Calculated properties

1. amorphous Al2O3 surface bearing 7.2 OH groups per nm², reaction O-H* + AlMe2(OiPr) → O-AlMe2* + iPrOH (AlMe2(OiPr) = isopropoxodimethylaluminium) at a full inhibitor layer of acetic acid (bound by AcOH + OH* → C2H3O2* + H2O; 5.4 per nm²), less one molecule per cell,, 1.11 nm² cell, gas at 10 Pa: transition-state theory on r²SCAN+rVV10 (remark: not checked against measurements; one patch of a glass that a learned potential made; the reference layer relaxed to a lower form; the slab has a lower form; with estimated vibrations) log10(r_net / s⁻¹) per site at 150 °C, competing reactions neglected -7.2, log10(r_net / s⁻¹) per site at 250 °C, competing reactions neglected -4.6, log10(r_net / s⁻¹) per site at 350 °C, competing reactions neglected -4.5
2. wurtzite GaN in P63mc, Fe on Ga's site next to a vacancy of N, charge 0, spin 2, about Cs symmetry, nucleus: Fe with 3 N at 1.99 to 2.03 Å, part of the defect and with the most spin: r²SCAN on HSE06 geometries (remark: transition-metal guests' couplings missed their lab check; the orbital term is left out, and may be large) ⁵⁷Fe isotropic HFC constant -6.97 MHz, anisotropic ⁵⁷Fe hyperfine coupling constant b (A∥ = a + 2b) 4.62 MHz
3. gaseous Hf(MeCp)Me, name: methyl(methylcyclopentadienyl)hafnium: ωB97M-V//ωB97X-D3(BJ) (remark: spin-contaminated) multiplicity of the most stable spin state 1
4. diamond cubic silicon, Y substitutional (Y_{Si}), net spin 1 μB at charge 0 and 0 μB at charge -1: r²SCAN (remark: such barriers missed their lab check, and real ones can be far lower) Marcus-theory energy barrier to electron capture, initial charge 0 0.12 eV, ΔE_b for h⁺ capture (Marcus), initial charge state -1 0.06 eV
5. gallium(III) arsenide in No. 216, Na interstitial at the (111) ISF, charge +1, relative to its lowest site in the bulk on the polar fault's lower-energy side: HSE06 on r²SCAN geometries (VASP) (remark: not checked against measurements; uncertain by about 0.005 eV from the potential step across the fault) defect site energy at a distance of 1.6 Å from the central plane of the fault in the cation-face direction (coordination: 3 Ga, 3 As) -0.449 eV
6. Al transport along the Σ11 (113)/[1-10] symmetric tilt grain boundary in face-centred cubic Cu: GGA-PBEsol (remark: the same calculation in r2SCAN missed its lab check) segregation energy from the energetically most favorable site in bulk copper (negative if exothermic) -0.11 eV
7. Ge-doped 4H-SiC (P6₃mc, 3.0×10²¹ cm⁻³, 6.25% of Si sites substituted), periodic array of neutral dopants, site beside 4 C (hexagonal), at the undoped r2SCAN lattice, site symmetry 3m, no spin-orbit coupling: TASK on r²SCAN geometries (remark: not checked against measurements; another form is close in energy, and other methods may prefer it) folding-corrected conduction band slope dE/dk relative to the undoped band's, at the energy one electron per dopant would fill up to 0.97, unfolded conduction-band spectral weight at the Fermi level expected for one electron per dopant 98 %, Ge contribution to the conduction band at the energy reached by filling it with one electron per dopant 3.2 %, projected weight of the undoped conduction band on the atom to be replaced, at the level one electron per dopant would reach 4.6 %
8. sublimation Sn(Me)3(OH)(s) → Sn(Me)3(OH)(g), chain structure, space group P21, an ordered model of a disordered crystal: rev-vdW-DF2 (remark: this method missed its lab check on differences between like compounds; probably too high, as the crystal has no thermal expansion or disorder) sublimation entropy ΔS_sub at 298 K and 1 bar 217 J/(mol K)
9. cleavage of the Si–N bond of Si(OH)2-NH in cyclic Si(OH)2NH(SiH2NH), a cluster model for silicon nitride, by aqueous HF2⁻, 3 further explicit waters, etchant at 1 mol/L, an alternative to the lowest path found, direct path with no adduct: DLPNO-CCSD(T)/CBS//B3LYP-D4 plus ωB97M-V/SMD solvation (remark: this method missed its lab check; ωB97M-V's Si-N barriers are far below those from measured etch rates) ΔG‡ at 25 °C (maximum rise in G from the reactants or any prior minimum) 54.9 kJ/mol
10. aqueous oxidation of the Si-H bond of Si(SiH3)(NH2)(OH)-H (a cluster model of silicon with nitrogen) by HO2⁻, 3 further explicit waters, etchant at 1 mol/L, multistep oxidation: ωB97M-V/SMD//B3LYP-D4 (remark: this method missed its lab check; probably too high, as this functional overestimates saddles with a long O-O bond) electronic energy of the second transition state relative to the separated reactants (H-O forms, Si-H breaks, O-O breaks and H transfer) -10.7 kJ/mol
11. 4H-silicon carbide in No. 186, C vacancy defect adjacent to a B atom occupying a Si lattice site (v_{C}–B_{Si}), 4H polytype, charge 0, spin 1/2, on the hexagonal site of C and the quasi-cubic site of Si, about Cs symmetry, nucleus: B with 3 C at 1.63 to 1.64 Å, part of the defect, 3.54 Å from the atom with the most spin: r²SCAN on HSE06 geometries (remark: in a test radical the isotropic part was over 25% off the all-electron value) ¹¹B Fermi contact term A_iso -0.48 MHz, dipolar hyperfine coupling T of ¹¹B (A∥ = a_iso + 2T) 0.47 MHz
12. aqueous conversion of [TiO(C2H4O2)(H2O)4]²⁺ (octahedral, singlet, ligand bound by 1 carboxyl O, protonated at carboxyl O) to [TiO(C2H4O2)(H2O)5]²⁺ (pentagonal bipyramidal, singlet, ligand bound by 1 carboxyl O, protonated at carboxyl O), balanced by liquid water; ligand, in any protonation state: acetate: ωB97M-V/SMD//B3LYP-D4 with 12 explicit outer waters and a learned potential's vibrations (remark: not checked against measurements; unsure by about 10 kJ/mol) change in standard Gibbs free energy at 25 °C 28.0 kJ/mol